tetragonal Cu₃Cr (I4/mmm, tetragonal) was studied in r2SCAN+rVV10, where its near-Fermi-level density of states (DOS, window half-width ≈ 0.4 eV) equals 0.275 states/eV per atom and its maximum local spin moment equals 3.453 μ_B.

orthorhombic scandium(III) sulfide (Fddd, orthorhombic) (+2.4% biaxial strain in the (001) plane) was studied in PBEsol, where its mean atomic volume equals 21.3 Å³ per atom.

ZrMo2O8 (C2/m) was studied in r2SCAN, where its calculated energy band gap equals 3.32 eV.

tetragonal Sn₂ZrHfO₈ (P422, tetragonal) was studied in WC (remark: doubtful), where its harmonic mean of the directional hole effective masses equals 1.669 mₑ.

hexagonal ZnBrI (P6₃mc, hexagonal) (at 4 GPa) was studied in HSE06+D3(BJ), where its calculated lowest direct bandgap equals 3.304 eV.

rhombohedral MoNiMn₂O₆ (R3, rhombohedral) (at 8 GPa) was studied in SOGGA11, where its total magnetic moment per atom equals 0.76 Bohr magnetons per atom.

Within MACE-MPA-0 (machine-learned potential), TiNi2Si6 (P-3m1) is found to have a K_0 of 132 GPa.

Within r2SCAN, rhombohedral HgMn₂C (R-3m, rhombohedral) is found to have a mean atomic volume of 13.0 Å³ per atom.